Q: What does RPBE give for TiN in Fm-3m (in hydrostatic tension)?
A: The σ_hyd (tensile, mean linear strain 0.8%) is 5.97 GPa, the σ_hyd (tensile, mean linear strain 2%) is 13.7 GPa and the σ_hyd (tensile, mean linear strain 4%) is 23.9 GPa.